Computed values

r2SCAN+rVV10 gives an Ag(110) contact to monolayer BiOCl a vacuum level change (sheet-covered minus bare surface) of 0.089 eV.

r²SCAN predicts that Zr4GaC3 (P63/mmc) has a lowest plasmon energy ħω_pl of 16.32 eV and a hyperbolic bandwidth of 0.00 eV.

r²SCAN gives Ba2AuSi2 (C2/m, no. 12) a Vzz(Au) of 47.8 ×10²¹ V/m², an EFG asymmetry parameter η at the Au site of 0.12, an absolute value of eQV_zz/h at the gold nucleus of 632 MHz and a highest Au NQR frequency of 317 MHz.

r2SCAN with HSE06 band edges predicts that a Nb_i center in barium metaniobate (BaNb2O6) (Pbam, no. 55) (growth conditions most conducive to defect formation) (remark: further charges may be stable) has a defect formation enthalpy with the Fermi energy at midgap of -3.76 eV.